Computed values

With HSE06 hybrid DFT, we obtain for Pt on Ga's site in InGaZnO4 in P2/m (Ga and Zn ordered in rows, charge 0, spin 1/2, about Cs symmetry, nucleus: O with 2 Ga at 1.88 to 2.15 Å and 2 Zn at 1.99 Å, 3.61 Å from the atom with the most spin) (remark: the sign means little, as η is near 1) a quadrupole coupling eQVzz/h of ¹⁷O of -2.54 MHz and a field-gradient asymmetry η of 0.90.
With r2SCAN on HSE06 geometries, we obtain for the Mg_{Si}-v_{O} associate in alpha-quartz SiO2 in P3_221, No. 154 (charge +1, spin 1/2, about C1 symmetry, nucleus: O with 2 Si at 1.60 to 1.63 Å, 2.51 Å from the atom with the most spin) (remark: HSE06, which gave the structure, may spread the hole too far) a quadrupole coupling eQVzz/h of ¹⁷O of -4.86 MHz and a net spin on the atom (in its Voronoi cell) of 0.064 electrons.
Calculations on Al_{Hf} in HfZrO4 in Pc, No. 7 (polar orthorhombic phase, Hf and Zr in alternate (001) planes, charge +1, spin 1, about C1 symmetry, nucleus: O with 1 Al at 1.88 Å and 2 Zr at 2.06 to 2.22 Å, 2.61 Å from the atom with the most spin) with HSE06 hybrid DFT (remark: a lower, rearranged state exists; the sign means little, as η is near 1) yield a quadrupole coupling eQVzz/h of ¹⁷O of -2.18 MHz and a field-gradient asymmetry η of 0.97.
Calculations on Zr_{Hf} in monoclinic HfO2 (charge -1, spin 1/2, about C1 symmetry, nucleus: O with 3 Hf at 2.12 to 2.24 Å and 1 Zr at 2.25 Å, 2.25 Å from the atom with the most spin) with PBEsol on HSE06 geometries (remark: the sign means little, as η is near 1) yield a quadrupole coupling eQVzz/h of ¹⁷O of -0.58 MHz.
With r2SCAN on HSE06 geometries, we obtain for the Al_{Ti}-v_{O} associate in anatase (TiO2) (charge +2, spin 1/2, about C1 symmetry, nucleus: O with 3 Ti at 1.93 to 2.00 Å, 2.71 Å from the atom with the most spin) (remark: the defect's images may have set the spin's place) a quadrupole coupling eQVzz/h of ¹⁷O of -0.98 MHz and a net spin on the atom (in its Voronoi cell) of 0.047 electrons.
Calculations on Ge on Al's site next to a vacancy of O in α-Al2O3 in R-3c (charge -2, spin 1/2, about C1 symmetry, nucleus: O with 3 Al at 1.76 to 1.83 Å, 2.64 Å from the atom with the most spin) with r2SCAN on HSE06 geometries yield a quadrupole coupling eQVzz/h of ¹⁷O of 2.70 MHz and a net spin on the atom (in its Voronoi cell) of 0.064 electrons.
With r2SCAN on HSE06 geometries, we obtain for Mg on In's site next to a vacancy of In in bixbyite In2O3 in Ia-3 (charge 0, spin 1, on the In site with 6 O at a mean 2.18 Å and the In site with 6 O at a mean 2.19 Å, about C1 symmetry, nucleus: O with 3 In at 2.07 to 2.15 Å, 2.82 Å from the atom with the most spin) a quadrupole coupling eQVzz/h of ¹⁷O of 5.15 MHz and a net spin on the atom (in its Voronoi cell) of 0.053 electrons.
Calculations on v_{Mg} in periclase (MgO) (charge 0, spin 1, about D4h symmetry, nucleus: O with 6 Mg at 2.08 to 2.15 Å, 2.94 Å from the atom with the most spin, mean of 8 alike) with r2SCAN on HSE06 geometries (remark: HSE06, which gave the structure, may spread the hole too far) yield a quadrupole coupling eQVzz/h of ¹⁷O of -0.71 MHz and a net spin on the atom (in its Voronoi cell) of 0.034 electrons.
Calculations on interstitial H in α-quartz GeO2 in P3121 (charge 0, spin 1/2, about C1 symmetry, nucleus: O with 2 Ge at 1.74 to 1.82 Å, 1.82 Å from the atom with the most spin) with r2SCAN on HSE06 geometries (remark: this charge is never the stable one; the sign means little, as η is near 1) yield a quadrupole coupling eQVzz/h of ¹⁷O of 6.16 MHz.
Calculations on Fe_{Sn} in tetragonal rutile SnO2 (charge +1, spin 3/2, about D2h symmetry, nucleus: O with 1 Fe at 1.93 Å and 2 Sn at 2.12 Å, 1.93 Å from the atom with the most spin, mean of 2 alike) with r2SCAN on HSE06 geometries (remark: the ground state is unsure; the sign means little, as η is near 1) yield a quadrupole coupling eQVzz/h of ¹⁷O of 7.42 MHz.
With r2SCAN on HSE06 geometries, we obtain for N_{O} in hafnon (HfSiO4) (charge 0, spin 1/2, about Cs symmetry, nucleus: O with 1 Si at 1.62 Å and 2 Hf at 2.11 to 2.28 Å, 2.85 Å from the atom with the most spin, mean of 2 alike) a quadrupole coupling eQVzz/h of ¹⁷O of -2.69 MHz and a net spin on the atom (in its Voronoi cell) of 0.009 electrons.
Calculations on the Mg_{Zn}-v_{Zn} associate in wurtzite ZnO in P6_3mc, No. 186 (charge 0, spin 1, about C1 symmetry, nucleus: O with 3 Zn at 2.00 to 2.01 Å, 3.66 Å from the atom with the most spin) with r2SCAN on HSE06 geometries yield a quadrupole coupling eQVzz/h of ¹⁷O of -6.49 MHz and a net spin on the atom (in its Voronoi cell) of 0.556 electrons.
Calculations on the O_{N}-v_{N} associate in sinoite (Si2N2O) (charge +1, spin 1/2, about C1 symmetry, nucleus: O with 2 Si at 1.70 to 1.71 Å, part of the defect, 4.61 Å from the atom with the most spin) with r2SCAN on HSE06 geometries (remark: this charge is never the stable one) yield a quadrupole coupling eQVzz/h of ¹⁷O of 5.56 MHz and a net spin on the atom (in its Voronoi cell) of 0.030 electrons.
With r2SCAN on HSE06 geometries, we obtain for a vacancy of O in monoclinic ZrO2 in P21/c (charge -1, spin 1/2, on the O site with 4 Zr at a mean 2.21 Å, about C1 symmetry, nucleus: O with 3 Zr at 2.02 to 2.11 Å, 2.1 Å from the atom with the most spin) a quadrupole coupling eQVzz/h of ¹⁷O of 0.49 MHz and a net spin on the atom (in its Voronoi cell) of 0.040 electrons.
Calculations on the v_{Sr}-H_{i} associate in tetragonal SrTiO3 in I4/mcm, No. 140 (charge 0, spin 1/2, about C1 symmetry, nucleus: O with 2 Ti at 1.88 to 1.98 Å and 3 Sr at 2.61 to 2.78 Å, 2.77 Å from the atom with the most spin) with DD-PBE0 on HSE06 geometries (remark: this charge is never the stable one; some of the distortion may be the host's own; the sign means little, as η is near 1) yield a quadrupole coupling eQVzz/h of ¹⁷O of -1.13 MHz.